Simulation summary

At the HSE06 ΔSCF on r2SCAN+rVV10 geometries level, an O atom (in C3H5O2; bonded to C, and to Al of the surface) of reacted EtCOOH (split into C3H5O2 (on Al) and H (on O)) on bare α-Al2O3(0001) (coverage 0.73 per nm²) (remark: other products may be lower) shows a BE(O 1s) relative to E_vac of the surface prior to adsorption (single-line experimental calibration) of 537.45 eV and an O 1s chemical shift referenced to the substrate's own O 1s line of 2.21 eV.
At the r2SCAN ΔSCF on r2SCAN+rVV10 geometries level, an O atom (bonded to C) of intact adsorbed CO on OH-terminated m-HfO₂(-111) (terminal OH: 2.3 nm⁻², bridging OH: 2.3 nm⁻²) (coverage 0.76 per nm²) (remark: its lab check passed, but had no case like this; less sure, as electrons probably drifted into a level that the hole pulls down) shows a BE(O 1s) relative to E_vac of the surface prior to adsorption (single-line experimental calibration) of 540.46 eV, an O 1s chemical shift referenced to the substrate's own O 1s line of 5.26 eV and a core-hole screening contribution to the O 1s BE shift relative to the substrate signal of 1.55 eV.
At the r2SCAN ΔSCF on r2SCAN+rVV10 geometries level, an O atom (in C2H8AlHfO3; bonded to Al and Hf; accepting an H bond from O) of the adsorbed product of the step Hf-O-H* + AlMe3 → Hf-O-AlMe2* + CH4 (earlier: HfCl4 binds at O-H and loses Cl as HCl, then H2O replaces the grafted group's Cl with OH, releasing HCl (three times)) on α-cristobalite SiO₂(101) slab with single (Q3) silanols at a coverage of 4.9 nm⁻² (coverage 0.61 per nm²) (remark: its lab check passed, but had no case like this; the product may have lower forms) shows a BE(O 1s) relative to E_vac of the surface prior to adsorption (single-line experimental calibration) of 536.02 eV, an O 1s chemical shift referenced to the substrate's own O 1s line of -1.95 eV, a ΔBE_initial(O 1s) vs. substrate peak of -1.15 eV and a core-hole screening contribution to the O 1s BE shift relative to the substrate signal of -0.80 eV.